DFT results

r2SCAN with half a core hole predicts that an O atom (neighbours Ga at 1.86 Å (which has 4 O), Zn at 2.00 Å (3 O), Zn at 2.06 Å (4 O), In at 2.32 Å (6 O)) in amorphous InGaZnO4 of low density (4.75 g/cm³) (defect-free, quenched sample 8, 1 eV broadening, energy scale calibrated to ZnO's measured peak) (remark: not checked against measurements; a learned potential made the glass) has a peak cross-section of the O K-edge absorption (the only peak) of 1.59 Mb.

HSE06 on r2SCAN geometries predicts that an H atom (neighbours In at 1.98 Å (which has 5 O), In at 2.13 Å (5 O); nearest O at 2.60 and 2.64 Å) at an O vacancy holding one H (charge +1; as H on metal; the missing O was bonded to 3 In and 1 Zn; nearest metals In at 1.9 Å, In at 2.3 Å, In at 2.3 Å, Zn at 2.7 Å and In at 3.3 Å) in amorphous indium zinc oxide with an atomic In:Zn ratio of 2:1 (remark: such values missed their lab check, which had only other elements; a learned potential made the glass) has a quadrupole coupling C_Q of ²H of 0.038 MHz and a field-gradient asymmetry η of 0.33.